Computed values

| formula | symmetry | case | functional | remark | result |
|---|---|---|---|---|---|
| Hg2Zn5S6Te | R3m | neutral vacant mercury site (VHg) (site 1 of 2), 42-atom host supercell | r²SCAN | - | average outward relaxation of the first-neighbor shell around the defect -0.274 Å; largest displacement magnitude among host-lattice atoms 0.311 Å |
| Ba4Ag3Cu | Pmm2 | neutral vacant barium site (VBa) (next to 3 Ag and 4 Cu), relative to the pure elements, supercell of 32 atoms | vdW-DF2 | doubtful: it includes the strain energy of another functional's geometry | ΔEf 1.16 eV |
| B2NP(110) slab | Pmc21 | 12.5 Å thick film | WC | - | E_vac − E_VBM 5.12 eV |
| Y6In2C | Fm-3m | (111) surface, 22.4 Å film | HISS | doubtful: it includes the strain energy of another functional's geometry | surface energy γ 1.00 J/m² |